We ran DFT (r2SCAN) on ZrTi2PdNi3P4 in Pm (biaxially strained by +1.5% in the (001) plane) and found that its longest Zr bond length in the first coordination shell is 2.926 angstrom and its lattice strain perpendicular to the (001) planes is -1.117 %. We ran PBEsol+DMFT on full-Heusler ZrCo2Ga in Fm-3m and found that its maximum dynamically screened moment of a d shell in the paramagnetic state is 0.394 μB, its maximum instantaneous local moment of a d shell is 1.440 μB and its ratio of the quasiparticle effective mass to the band mass is 1.751. We ran rVV10 on CTe2 in Pbcn (at 2 GPa) and found that its volume per atom is 28.8 A^3/atom. We ran DFT (r2SCAN) on MnCoPdAu6 in Cm and found that its formation energy is -0.10 eV atom⁻¹. When FePO4 (ferric orthophosphate) in C2 is calculated with HSE06+BSE, the Eb^exc of the direct-exciton ground state is 1.793 eV and the EX (lowest bright state) is 2.752 eV. When Ba5Sb2OSe in P4/mmm is calculated with RS-DDH, the computed lowest direct bandgap is 1.095 eV. When RbGdSeS in P2/m (in the CsGdSeS lattice) is calculated with LDA+U+SOC, the magnetization M is 1.74 μB/atom. When CrC in Fm-3m is calculated with DFT (PBEsol), the bulk modulus B is 267 GPa. We ran DFT (PBEsol) on VO2 (vanadium(IV) oxide) in Cmcm (biaxially strained by +2.25% in the (001) plane) and found that its average DOS within approximately ±0.4 eV of the Fermi level is 0.419 states/eV per atom, its spin polarisation of the electronic states near the Fermi level is 80.76 %, its highest spin magnetic moment among all atomic sites is 1.576 μB, its strain energy per atom is 8.367 meV atom⁻¹ and its mean biaxial stress (tension positive) is 5.540 GPa. We ran PBEsol+D3(BJ) on Cs2N3I in P4/mbm and found that its volume per atom is 27.7 A^3/atom. When C12H8Br2CuN4 in P-1 is calculated with N12, the highest spin magnetic moment among all atomic sites is 0.441 μB. We ran PET-OMat-S (machine-learned potential) on In3B2P5 in P4/mmm and found that its volume per atom is 17.4 A^3/atom. When HfTaZr2Ge2 in P4mm is calculated with MS-B86bl, the average DOS within approximately ±0.2 eV of the Fermi level is 0.658 states/eV per atom. When La2YO2 in I4/mmm is calculated with DFT (PBEsol), the volume per atom is 27.9 A^3/atom. We ran HISS on ordered Ta0.5Nb0.5 in Pmm2 and found that its computed energy band gap is 0.00 eV. When ordered Cd0.25Hg0.75S in R3m (+2.4% strain applied along the [11-20] axis) is calculated with Stillinger-Weber (force field), the volume per atom is 25.3 A^3/atom.